Task: estimate the PBE result for orthorhombic CoNi4Si10 (Immm).
Answer: lattice constant a 3.837 Å, lattice constant b 5.396 Å and lattice constant c 19.19 Å

Q: What does PBEsol give for the V_P^{0} defect (site 3 of 3) in hexagonal ordered Ta0.4Nb0.6P (P-6m2) (supercell of 30 atoms)?
A: The mean outward shift of the defect site's first shell of neighbours is -0.009 Å and the largest shift of a host atom is 0.040 Å.

Task: estimate the PBEsol result for a (11-20)-oriented surface of rhombohedral ordered ZnSe0.2Te0.8 (R3m) (4.2 Å thin film).
Answer: ionization potential 5.44 eV

Task: estimate the PBEsol result for monoclinic NaLiAl2O4 (C2/m).
Answer: volume 8.9 Å³/atom